Calculated properties

compound; space group; case; method; lattice constant a [Å]; lattice constant c [Å]; mean distance from the doped site to its 12 nearest neighbours [Å]; change in volume per atom [%]
Mg2WB6; P6/mmm; Zn substituting for Mg, 1 in 8; DFT-PBEsol; 3.008; 10.49; 2.508; -0.178